Computed values

monoclinic Al$_2$In$_4$NSb$_5$ (Pm) by PBEsol → volume per atom 28.9 Å^3/atom
monoclinic GaFeI$_6$ (Cm) by mTASK → maximum local spin moment 3.942 μ_B